DFT results

AMSET without the carriers' screening of phonons (r2SCAN's bands fitted to HSE06's, with spin-orbit coupling) run on CuAu-I ordered GaInAs₂ finished: fraction of hole scattering due to polar phonons in the pure crystal at 300 K = 90 %, p-type power factor anisotropy at 300 K (AMSET, best-axis peak over worst-axis value at the same doping) = 1.0, AMSET best-axis power factor S²σ at optimal hole doping at 300 K = 17.0 μW/(cm K²), AMSET electrical conductivity at 300 K for a hole concentration of 10¹⁹ cm⁻³ = 203 S/cm, μ_p from AMSET at 300 K and 10¹⁹ holes/cm³ = 127 cm2/V·s
AMSET without the carriers' screening of phonons (r2SCAN's bands fitted to HSE06's, with spin-orbit coupling) run on tungsten sulfide selenide (WSeS) (Pnma), temperature: 300, bands: hse06, carriers: holes, doping: 19 finished: fraction of hole scattering due to polar phonons in the pure crystal at 300 K = 24 %, hole POP scattering rate at 300 K (undoped crystal) = 0.8 per ps, p-type Seebeck coefficient S (10¹⁹ cm⁻³, 300 K, AMSET) = 290 μV K⁻¹
AMSET without the carriers' screening of phonons (r2SCAN's bands fitted to HSE06's, with spin-orbit coupling) run on CdMgSe₂ (P4̄m2) finished: fraction of hole scattering due to polar phonons in the pure crystal at 300 K = 92 %, p-type power factor anisotropy at 300 K (AMSET, best-axis peak over worst-axis value at the same doping) = 1.2, AMSET best-axis power factor S²σ at optimal hole doping at 300 K = 5.2 μW/(cm K²), AMSET electrical conductivity at 300 K for a hole concentration of 10¹⁹ cm⁻³ = 18 S/cm, μ_p from AMSET at 300 K and 10¹⁹ holes/cm³ = 11 cm2/V·s
AMSET without the carriers' screening of phonons (r2SCAN's bands fitted to HSE06's, with spin-orbit coupling) run on Cd₄HgTe₅ (R3m) finished: fraction of hole scattering due to polar phonons in the pure crystal at 300 K = 94 %, p-type power factor anisotropy at 300 K (AMSET, best-axis peak over worst-axis value at the same doping) = 1.6, AMSET best-axis power factor S²σ at optimal hole doping at 300 K = 4.9 μW/(cm K²), AMSET electrical conductivity at 300 K for a hole concentration of 10¹⁹ cm⁻³ = 70 S/cm, μ_p from AMSET at 300 K and 10¹⁹ holes/cm³ = 44 cm2/V·s
AMSET without the carriers' screening of phonons (r2SCAN's bands fitted to HSE06's, with spin-orbit coupling) run on SnCd₂GeP₄ (I4̄) finished: fraction of hole scattering due to polar phonons in the pure crystal at 300 K = 93 %, p-type power factor anisotropy at 300 K (AMSET, best-axis peak over worst-axis value at the same doping) = 1.1, AMSET best-axis power factor S²σ at optimal hole doping at 300 K = 18.3 μW/(cm K²), AMSET electrical conductivity at 300 K for a hole concentration of 10¹⁹ cm⁻³ = 159 S/cm, μ_p from AMSET at 300 K and 10¹⁹ holes/cm³ = 99 cm2/V·s
AMSET (r2SCAN's bands fitted to HSE06's, with spin-orbit coupling) run on Sc₂SeS₂ (Immm) finished: fraction of hole scattering due to polar phonons in the pure crystal at 300 K = 98 %, p-type power factor anisotropy at 300 K (AMSET, best-axis peak over worst-axis value at the same doping) = 3.3, AMSET best-axis power factor S²σ at optimal hole doping at 300 K = 30.6 μW/(cm K²), AMSET electrical conductivity at 300 K for a hole concentration of 10¹⁹ cm⁻³ = 155 S/cm, μ_p from AMSET at 300 K and 10¹⁹ holes/cm³ = 97 cm2/V·s
r2SCAN run on K5AgI4 (I4/mmm), temperature: 300, carriers: holes, doping: 19 finished: fraction of hole scattering due to polar phonons in the pure crystal at 300 K = 89 %, hole POP scattering rate at 300 K (undoped crystal) = 442.8 per ps, deformation potential constant for holes = 0.9 eV, AMSET input high-frequency relative permittivity = 3.2
AMSET without the carriers' screening of phonons (r2SCAN's bands fitted to HSE06's, with spin-orbit coupling) run on BeCdS₂ (Pna2₁) finished: fraction of hole scattering due to polar phonons in the pure crystal at 300 K = 94 %, p-type power factor anisotropy at 300 K (AMSET, best-axis peak over worst-axis value at the same doping) = 1.3, AMSET best-axis power factor S²σ at optimal hole doping at 300 K = 5.2 μW/(cm K²), AMSET electrical conductivity at 300 K for a hole concentration of 10¹⁹ cm⁻³ = 20 S/cm, μ_p from AMSET at 300 K and 10¹⁹ holes/cm³ = 13 cm2/V·s
AMSET without the carriers' screening of phonons (r2SCAN's bands fitted to HSE06's, with spin-orbit coupling) run on Sr4Cu2O7 (P21/c) finished: fraction of hole scattering due to polar phonons in the pure crystal at 300 K = 99 %, p-type power factor anisotropy at 300 K (AMSET, best-axis peak over worst-axis value at the same doping) = 6.4, AMSET best-axis power factor S²σ at optimal hole doping at 300 K = 4.9 μW/(cm K²), AMSET electrical conductivity at 300 K for a hole concentration of 10¹⁹ cm⁻³ = 10 S/cm, μ_p from AMSET at 300 K and 10¹⁹ holes/cm³ = 6 cm2/V·s
AMSET without the carriers' screening of phonons (r2SCAN's bands fitted to HSE06's, with spin-orbit coupling) run on In₂MgN₂ (R3̄m) finished: fraction of hole scattering due to polar phonons in the pure crystal at 300 K = 60 %, p-type power factor anisotropy at 300 K (AMSET, best-axis peak over worst-axis value at the same doping) = 15.8, AMSET best-axis power factor S²σ at optimal hole doping at 300 K = 61.6 μW/(cm K²), AMSET electrical conductivity at 300 K for a hole concentration of 10¹⁹ cm⁻³ = 89 S/cm, μ_p from AMSET at 300 K and 10¹⁹ holes/cm³ = 56 cm2/V·s
AMSET without the carriers' screening of phonons (r2SCAN's bands fitted to HSE06's, with spin-orbit coupling) run on LN-type zinc metatitanate finished: fraction of hole scattering due to polar phonons in the pure crystal at 300 K = 81 %, p-type power factor anisotropy at 300 K (AMSET, best-axis peak over worst-axis value at the same doping) = 1.9, AMSET best-axis power factor S²σ at optimal hole doping at 300 K = 6.8 μW/(cm K²), AMSET electrical conductivity at 300 K for a hole concentration of 10¹⁹ cm⁻³ = 14 S/cm, μ_p from AMSET at 300 K and 10¹⁹ holes/cm³ = 9 cm2/V·s
AMSET without the carriers' screening of phonons (r2SCAN's bands fitted to HSE06's, with spin-orbit coupling) run on SnAl₄Sb₂Te (I4̄2m) finished: fraction of hole scattering due to polar phonons in the pure crystal at 300 K = 80 %, p-type power factor anisotropy at 300 K (AMSET, best-axis peak over worst-axis value at the same doping) = 1.1, AMSET best-axis power factor S²σ at optimal hole doping at 300 K = 18.2 μW/(cm K²), AMSET electrical conductivity at 300 K for a hole concentration of 10¹⁹ cm⁻³ = 204 S/cm, μ_p from AMSET at 300 K and 10¹⁹ holes/cm³ = 127 cm2/V·s
AMSET without the carriers' screening of phonons (r2SCAN's bands fitted to HSE06's, with spin-orbit coupling) run on chalcopyrite lithium indium ditelluride (I4̄2d) finished: fraction of hole scattering due to polar phonons in the pure crystal at 300 K = 96 %, p-type power factor anisotropy at 300 K (AMSET, best-axis peak over worst-axis value at the same doping) = 1.1, AMSET best-axis power factor S²σ at optimal hole doping at 300 K = 6.0 μW/(cm K²), AMSET electrical conductivity at 300 K for a hole concentration of 10¹⁹ cm⁻³ = 37 S/cm, μ_p from AMSET at 300 K and 10¹⁹ holes/cm³ = 23 cm2/V·s
AMSET without the carriers' screening of phonons (r2SCAN's bands fitted to HSE06's, with spin-orbit coupling) run on Bi2OS2 (P4/nmm) finished: fraction of hole scattering due to polar phonons in the pure crystal at 300 K = 93 %, p-type power factor anisotropy at 300 K (AMSET, best-axis peak over worst-axis value at the same doping) = 1000, AMSET best-axis power factor S²σ at optimal hole doping at 300 K = 23.4 μW/(cm K²), AMSET electrical conductivity at 300 K for a hole concentration of 10¹⁹ cm⁻³ = 176 S/cm, μ_p from AMSET at 300 K and 10¹⁹ holes/cm³ = 110 cm2/V·s
AMSET without the carriers' screening of phonons (r2SCAN's bands fitted to HSE06's, with spin-orbit coupling) run on In₂GeS (I4̄2d) finished: fraction of hole scattering due to polar phonons in the pure crystal at 300 K = 87 %, p-type power factor anisotropy at 300 K (AMSET, best-axis peak over worst-axis value at the same doping) = 1.3, AMSET best-axis power factor S²σ at optimal hole doping at 300 K = 34.3 μW/(cm K²), AMSET electrical conductivity at 300 K for a hole concentration of 10¹⁹ cm⁻³ = 39 S/cm, μ_p from AMSET at 300 K and 10¹⁹ holes/cm³ = 24 cm2/V·s
AMSET without the carriers' screening of phonons (r2SCAN's bands fitted to HSE06's, with spin-orbit coupling) run on Ag2BeGeSe4 (I-4) finished: fraction of hole scattering due to polar phonons in the pure crystal at 300 K = 92 %, p-type power factor anisotropy at 300 K (AMSET, best-axis peak over worst-axis value at the same doping) = 1.6, AMSET best-axis power factor S²σ at optimal hole doping at 300 K = 5.9 μW/(cm K²), AMSET electrical conductivity at 300 K for a hole concentration of 10¹⁹ cm⁻³ = 57 S/cm, μ_p from AMSET at 300 K and 10¹⁹ holes/cm³ = 36 cm2/V·s
AMSET without the carriers' screening of phonons (r2SCAN's bands fitted to HSE06's, with spin-orbit coupling) run on MgAl2GeN4 (I-42m) finished: fraction of hole scattering due to polar phonons in the pure crystal at 300 K = 43 %, p-type power factor anisotropy at 300 K (AMSET, best-axis peak over worst-axis value at the same doping) = 1.1, AMSET best-axis power factor S²σ at optimal hole doping at 300 K = 25.9 μW/(cm K²), AMSET electrical conductivity at 300 K for a hole concentration of 10¹⁹ cm⁻³ = 18 S/cm, μ_p from AMSET at 300 K and 10¹⁹ holes/cm³ = 11 cm2/V·s
AMSET without the carriers' screening of phonons (r2SCAN's bands fitted to HSE06's, with spin-orbit coupling) run on CdZn2Te3 (Cc) finished: fraction of hole scattering due to polar phonons in the pure crystal at 300 K = 94 %, p-type power factor anisotropy at 300 K (AMSET, best-axis peak over worst-axis value at the same doping) = 1.0, AMSET best-axis power factor S²σ at optimal hole doping at 300 K = 7.7 μW/(cm K²), AMSET electrical conductivity at 300 K for a hole concentration of 10¹⁹ cm⁻³ = 77 S/cm, μ_p from AMSET at 300 K and 10¹⁹ holes/cm³ = 48 cm2/V·s